DFT results

a free-standing (011) film of 8 cation layers cut from polar orthorhombic (Pca21) Hf0.5Zr0.5O2, polar axis c, Hf and Zr in alternate planes, with 1 × (F⁻ added on the positive face and H⁺ added on the negative face) per 37 Å² cell / HSE06 on r²SCAN+rVV10 geometries (remark: not checked against measurements; the bare film is only metastable; sensitive to the arrangement of H) / IP − IP_bare (each from the bulk valence band edge and averaged over both faces): 1.19 eV